TiCuSb [I4/mmm, #139]
functional: DFT (LDA)
DOS within ~0.4 eV of EF: 0.671 states/eV per atom

Pd4Ag3Te [I4/mmm, #139]
functional: DFT (r2SCAN)
DOS within ~0.4 eV of EF: 0.418 states/eV per atom

Pd2AuBi [Fm-3m, #225], Sb_Bi, 1 in 8
functional: r2SCAN+SOC
DOS within ~0.4 eV of EF: 0.375 states/eV per atom

YGaAl2 [P4/mmm], Sn substituting for Al, 1 in 16
functional: hybrid DFT (HSE06)
DOS within ~0.4 eV of EF: 0.303 states/eV per atom